Computed values

HgIn6Te4 (space group P-1, triclinic) | r²SCAN+rVV10 | cell volume per atom 30.4 Å3/atom
HfTeS (space group P-3m1) | r²SCAN+rVV10 | cell volume per atom 26.6 Å3/atom
Tm2SnTe (space group I41/amd, tetragonal) | r²SCAN+rVV10 | cell volume per atom 28.3 Å3/atom
RhSn6Ir3S6 (space group R-3, rhombohedral) | r²SCAN | cell volume per atom 20.9 Å3/atom
Ag2CdSnS4 (space group I-42m, tetragonal) | r²SCAN | cell volume per atom 24.6 Å3/atom
Ba6Sc2Ga4O15 (space group Cc) | r²SCAN | cell volume per atom 15.2 Å3/atom
Th3Cu11 (space group Immm) | r²SCAN+rVV10 | cell volume per atom 16.1 Å3/atom
Li7W5O16 (space group P1, triclinic) | r²SCAN+U | cell volume per atom 10.5 Å3/atom
Zr2SiN (space group P63/mmc, hexagonal) | r²SCAN | cell volume per atom 15.5 Å3/atom
PdAu2Ga3 (space group Pmc21, orthorhombic) | r²SCAN | cell volume per atom 16.8 Å3/atom
Sc2ZnS (space group Cmcm, orthorhombic) | r²SCAN+rVV10 | cell volume per atom 18.3 Å3/atom
CuBe15S16 (space group I-42m, tetragonal) | r²SCAN | cell volume per atom 14.7 Å3/atom
Ti2V2C3 (space group R-3m, rhombohedral) | r²SCAN | cell volume per atom 10.5 Å3/atom
Th3Cu4P4O2 (space group I4/mmm, tetragonal) | r²SCAN | cell volume per atom 16.1 Å3/atom
YInSe3 (space group Pnma, orthorhombic) | r²SCAN+rVV10 | cell volume per atom 24.4 Å3/atom
NaAg2CuTe2 (space group R3m, rhombohedral) | r²SCAN | cell volume per atom 24.3 Å3/atom